Simulation summary

CsSc4SnO2Te2 (Amm2) / r2SCAN / average volume per atom: 25.5 Å^3/atom
Bi1 Lu1 Na2 Te4 (R-3m) / r2SCAN+rVV10 / shear modulus: 21 GPa / E: 53 GPa
Lu3 O7 Ta1 (P1) / r2SCAN / net magnetization: 0.00 μ_B/atom
Hf3 Ni1 Pt2 (C2/c), (11-2)-oriented surface, nonmagnetic calculation / r2SCAN / work function: 4.13 eV
Ca1 Se2 Sn1 (P4/mmm) / r2SCAN+rVV10 / bulk modulus B0: 55 GPa
As2 Mg4 Te1 (Fd-3m) / r2SCAN+rVV10 / net magnetization: 0.00 μ_B/atom
defect stannite cadmium indium telluride, (102)-oriented surface / the study of adsorption in HSE06+D4 (starting from r2SCAN+rVV10's structures) / O adsorption energy (HSE06+D4): 1.81 eV / S adsorption energy (HSE06+D4): -0.13 eV / E_ads(O) − E_ads(S) (HSE06+D4): 1.94 eV
Sb4 Te3 (R-3m) / r2SCAN+D4 / shear modulus: 21 GPa / E: 51 GPa
spinel magnesium indium sulfide / r2SCAN+rVV10 / hydrogenic donor binding energy: 50.9 meV / donor Bohr radius: 12.6 Å / static dielectric constant for point-charge screening: 11.2
B6 Cd4 O13 (I-43m) / a calculation of effective masses (r2SCAN on HSE06's structure, without spin-orbit coupling) / splitting between the top two valence bands at the VBM: 0.19 eV
Be1 Cd2 Se4 Zn1 (I-4) / r2SCAN / bulk modulus B0: 61 GPa
Bi2 Ca2 O7 (P3_121) / r2SCAN / E_form: -1.86 eV atom⁻¹
As21 Co6 Zr20 (P-3m1) / r2SCAN / average volume per atom: 18.9 Å^3/atom
Bi1 K3 O1 (C2/m) / G0W0@r2SCAN (with r2SCAN's spin-orbit coupling added) / theoretical G0W0+SOC direct band gap: 1.08 eV / smallest vertical gap minus band gap by single-shot GW including spin-orbit effects: 0.08 eV
YScO3 (yttrium scandate) (Ibca) / r2SCAN / average volume per atom: 13.4 Å^3/atom
Ca4SiTe2 (I-42d) / r2SCAN, harmonic / frequency of the lowest-lying optic mode at the Brillouin-zone centre (r²SCAN, imaginary taken as negative): 68 cm⁻¹ / r2SCAN frequency of the highest-lying Γ phonon before the LO-TO correction: 261 cm⁻¹ / r2SCAN frequency of the softest cell-doubling mode (imaginary shown as negative): 48 cm⁻¹ / largest imaginary phonon frequency (r2SCAN, given as negative, 0 if none): 0 cm⁻¹ / highest r2SCAN phonon frequency: 296 cm⁻¹ / r²SCAN mean phonon frequency: 143 cm⁻¹